Simulation summary

| Formula | System | Method | Remark | Migration barrier of the interstitial C (along [-101]) [eV] | Migration barrier of the interstitial C (along [1-21]) [eV] |
|---|---|---|---|---|---|
| C diffusion along the coincidence interface of Ir(111) with two sheets of graphene | 13:16 interface supercell, layers twisted by 13.9°, graphene lattice strained -0.5% and -0.5% | r²SCAN+rVV10 | the same calculation in r2SCAN missed its lab check; an idealized interface | 0.93 | 0.93 |